Within PBEsol, Ti substituting for Sb (site 1 of 3) in a sheet of BiSb3Se6 (1 in 6) (remark: doubtful) is found to have an E_vac − E_F of 4.61 eV.